Simulation summary

* Rh₄Zn₃P [I4/mmm, tetragonal]: MS-B86bl calculated band gap 0.0 eV
* In2O3 [C2/m]: DFT (r2SCAN) calculated band gap 1.2 eV; vs measured: In2O3 (cubic, Ia-3): band gap 2.8 eV